DFT results

The (11-20) surface of YZnAsO in R-3m (7.8 Å film) was studied in r2SCAN, where its surface energy equals 0.88 J/m2.

Within MS-PBEl, the (0001) hcp barium metal surface in #194 (3.6 Å slab) is found to have a surface energy of 0.31 J/m2.

the (11-20) CaAl2Si2-type BaMg2As2 surface (13.4 Å slab) was studied in LDA (remark: doubtful: it includes the strain energy of another functional's geometry), where its surface energy equals 0.88 J/m2.

Within r2SCAN, the (100) TaNbIn surface in #107 (8.7 Å slab) is found to have a surface energy of 2.34 J/m2.

Within PBEsol, the (11-20) BaSrO2 surface in #187 (5.5 Å slab) is found to have a surface energy of 0.90 J/m2.

the (101) BaPbCl4 surface in #123 (16.3 Å slab) was studied in HSE06, where its surface energy equals 0.15 J/m2.

the (010) Ti2TaNb3 surface in #2 (16.0 Å slab) was studied in r2SCAN, where its surface energy equals 2.36 J/m2.

Within HSE06, the (110) surface of Co3Zn in P4/mmm (7.1 Å film) (remark: doubtful: it includes the strain energy of another functional's geometry) is found to have a surface energy of 1.44 J/m2.

The (001) surface of VNiGe in P21/m (6.7 Å film) was studied in PBEsol, where its surface energy equals 1.51 J/m2.

The (11-20) surface of SrMgAg2Zn2 in P-3m1 (9.0 Å film) was studied in PBEsol, where its surface energy equals 0.93 J/m2.

Within r2SCAN, the (11-20) η-Ti3N2 surface (7.5 Å slab) is found to have a surface energy of 2.85 J/m2.

the (10-10) Pd5Zn surface in #189 (4.1 Å slab) was studied in r2SCAN+D3(BJ), where its surface energy equals 2.17 J/m2.

the (10-10) SrRh2 surface in #194 (14.0 Å slab) was studied in r2SCAN, where its surface energy equals 1.15 J/m2.

The (100) surface of Ag8In3 in C2/m (4.5 Å film) was studied in LDA (remark: doubtful: it includes the strain energy of another functional's geometry), where its surface energy equals 1.33 J/m2.

Within GAM, the (100) surface of Y3Ge2 in P4/mbm (7.5 Å film) (remark: doubtful: it includes the strain energy of another functional's geometry) is found to have a surface energy of 1.34 J/m2.

the (11-20) Y2CS surface in #194 (3.7 Å slab) was studied in r2SCAN, where its surface energy equals 1.20 J/m2.

the (10-10) SrAgCu2Sb2 surface in #164 (15.2 Å slab) was studied in HSE06 (remark: doubtful: it includes the strain energy of another functional's geometry), where its surface energy equals 0.71 J/m2.

Within SCAN, a (110) slab of GeTe2 (germanium ditelluride) in #122 (6.2 Å slab) (remark: doubtful: it includes the strain energy of another functional's geometry) is found to have a surface energy of 0.26 J/m2.

Within r2SCAN, the (101) Zr2Ir surface in #140 (8.5 Å slab) is found to have a surface energy of 1.85 J/m2.

Within r2SCAN+SOC, the (101) Ir8Pt surface in #139 (13.9 Å slab) (remark: doubtful: it includes the strain energy of another functional's geometry) is found to have a surface energy of 2.93 J/m2.

Within HSE06, the (110) surface of BaSr3Zn2 in P4mm (11.1 Å film) (remark: doubtful: it includes the strain energy of another functional's geometry) is found to have a surface energy of 0.43 J/m2.

Within HSE06, the (110) MoRu2Al surface in #123 (6.3 Å slab) (remark: doubtful: it includes the strain energy of another functional's geometry) is found to have a surface energy of 2.78 J/m2.

the (101) Mg2Pd surface in #140 (8.4 Å slab) was studied in HSE06 (remark: doubtful: it includes the strain energy of another functional's geometry), where its surface energy equals 1.03 J/m2.

Within r2SCAN, a (110) slab of BaTa2O6 (barium metatantalate) in #12 (14.3 Å slab) is found to have a surface energy of 0.71 J/m2.

A (100) slab of BiVO4 (bismuth orthovanadate) in #5 (12.6 Å slab) was studied in r2SCAN, where its surface energy equals 0.42 J/m2.

the (100) BaPd2Sn2 surface in #129 (7.1 Å slab) was studied in r2SCAN+D3(BJ)-ATM, where its surface energy equals 0.94 J/m2.

Within PET-OMat-S (machine-learned potential), the (10-10) Nb2V3Fe surface in #194 (8.6 Å slab) is found to have a surface energy of 2.55 J/m2.

Within r2SCAN, the (010) LiVTiSe4 surface in #8 (6.9 Å slab) (remark: doubtful: it includes the strain energy of another functional's geometry) is found to have a surface energy of 0.48 J/m2.

The (100) surface of Zr6MoRh in I4/mmm (7.0 Å film) was studied in PBEsol, where its surface energy equals 1.76 J/m2.

Within PBEsol, the (001) Au8CuIn2 surface in #71 (17.7 Å slab) is found to have a surface energy of 0.99 J/m2.

A (010) slab of CaAl2O4 (calcium monoaluminate) in #11 (9.4 Å slab) was studied in revTPSS (remark: doubtful: it includes the strain energy of another functional's geometry), where its surface energy equals 1.01 J/m2.

Within r2SCAN, the (100) surface of Ca2LaAu2 in P4/mbm (11.8 Å film) is found to have a surface energy of 0.85 J/m2.